Computed values

At the r2SCAN level, orthorhombic niobium ruthenium silicide (Nb2Ru5Si) (Pbam, no. 55) shows a mean imaginary dielectric constant ε₂ due to interband transitions at wavelengths of 800 to 2500 nm of 38.

At the r2SCAN level, tetragonal VMnPd2 intermetallic (P4/mmm, no. 123) shows a mean imaginary dielectric constant ε₂ due to interband transitions at wavelengths of 800 to 2500 nm of 25.

According to r2SCAN, orthorhombic barium rhodium germanide (Ba2Rh5Ge4) (Fmmm, no. 69) has a mean imaginary dielectric constant ε₂ due to interband transitions at wavelengths of 800 to 2500 nm of 31.

According to r2SCAN, rhombohedral platinum gold arsenide (Pt3AuAs8) (R-3, no. 148) has a mean imaginary dielectric constant ε₂ due to interband transitions at wavelengths of 800 to 2500 nm of 9.6.